With r2SCAN+rVV10, we obtain for C9H10HoNO9 (P-1, No. 2) a mean N Bader volume of 13.2 Å³, a mean H Bader volume of 4.1 Å³, a mean Ho Bader volume of 12.5 Å³, a mean C Bader volume of 7.7 Å³ and a mean O Bader volume of 15.9 Å³.
Calculations on Ca4CmO(BO3)3 (Cm, No. 8) with DFT-r2SCAN yield a mean Ca Bader volume of 11.9 Å³, an average Bader volume of Cm of 17.5 Å³, a mean B Bader volume of 1.6 Å³ and a mean O Bader volume of 15.8 Å³.
Calculations on tellurite (tellurium dioxide) with r2SCAN+rVV10 yield a mean Te Bader volume of 16.7 Å³ and a mean O Bader volume of 14.5 Å³.
With DFT-r2SCAN, we obtain for Cr1 Pt14 Zr1 (P4/mmm, No. 123) a mean Zr Bader volume of 10.9 Å³, a mean Cr Bader volume of 9.5 Å³ and a mean Pt Bader volume of 16.2 Å³.
Calculations on N3 Os1 Sr3 (P63/m, No. 176) with DFT-r2SCAN yield a mean Sr Bader volume of 19.9 Å³, a mean Os Bader volume of 22.5 Å³ and a mean N Bader volume of 17.2 Å³.
Calculations on Hf5 In3 (P4/mmm, No. 123) with DFT-r2SCAN yield a mean Hf Bader volume of 19.4 Å³ and a mean In Bader volume of 25.4 Å³.
With DFT-r2SCAN, we obtain for Ca1 F4 Zn1 (P21/c, No. 14) a mean Ca Bader volume of 11.5 Å³, a mean Zn Bader volume of 8.9 Å³ and a mean F Bader volume of 13.5 Å³.
With DFT-r2SCAN, we obtain for Mg2 Pb1 Rb4 Sn1 (Amm2, No. 38) a mean Rb Bader volume of 35.5 Å³, a mean Mg Bader volume of 22.1 Å³, a mean Pb Bader volume of 82.3 Å³ and a mean Sn Bader volume of 81.5 Å³.
With DFT-r2SCAN, we obtain for In3 Ni1 Sn2 Y3 (P-62m, No. 189) a mean Y Bader volume of 17.5 Å³, a mean Ni Bader volume of 18.6 Å³, a mean In Bader volume of 25.0 Å³ and a mean Sn Bader volume of 34.2 Å³.
With DFT-r2SCAN, we obtain for As1 C1 Hf1 V1 (P63mc, No. 186) a mean Hf Bader volume of 12.2 Å³, a mean V Bader volume of 9.1 Å³, a mean C Bader volume of 12.9 Å³ and a mean As Bader volume of 20.6 Å³.
With DFT-r2SCAN, we obtain for Ca2Bi4Ti5O18 (Aea2) a mean Ca Bader volume of 11.4 Å³, a mean Bi Bader volume of 17.9 Å³, a mean Ti Bader volume of 7.0 Å³ and a mean O Bader volume of 12.8 Å³.
Calculations on Ac1 Np3 O12 Rb4 (C2/m, No. 12) with r2SCAN+U yield a mean Rb Bader volume of 23.3 Å³, a mean Ac Bader volume of 21.0 Å³, a mean Np Bader volume of 14.6 Å³ and a mean O Bader volume of 15.3 Å³.
With DFT-r2SCAN, we obtain for Gd1 La2 Mg3 Pt1 Rh2 (Amm2, No. 38) a mean La Bader volume of 23.3 Å³, a mean Gd Bader volume of 19.6 Å³, a mean Mg Bader volume of 7.8 Å³, a mean Rh Bader volume of 34.1 Å³ and a mean Pt Bader volume of 42.5 Å³.
Calculations on Ba8Ir2Au (C2/m) with DFT-r2SCAN yield a mean Ba Bader volume of 47.7 Å³, a mean Ir Bader volume of 46.6 Å³ and a mean Au Bader volume of 55.5 Å³.
Calculations on Ac2 H1 Li1 S3 (Immm, No. 71) with DFT-r2SCAN yield a mean Li Bader volume of 3.2 Å³, a mean Ac Bader volume of 24.0 Å³, a mean H Bader volume of 12.4 Å³ and a mean S Bader volume of 28.9 Å³.
Calculations on La5 Sc1 Zn6 (Immm, No. 71) with DFT-r2SCAN yield a mean La Bader volume of 25.4 Å³, a mean Sc Bader volume of 13.6 Å³ and a mean Zn Bader volume of 26.3 Å³.